wurtzite ZnO, missing Zn atom neighboring Cu at the Zn position, charge -1, spin 1, about Cs symmetry, nucleus: Zn with 4 O at 1.96 to 2.01 Å, 3.28 Å from the atom with the most spin, mean of 2 alike by HSE06 → CQ(⁶⁷Zn) 6.91 MHz, electric field gradient asymmetry parameter 0.42, Voronoi spin population of the atom 0.001 electrons, local s-channel spin population (PAW-sphere projection) -0.001 electrons, p-projected spin magnetization within the atom's PAW sphere -0.001 electrons, atomic d spin population ρd (PAW sphere) 0.003 electrons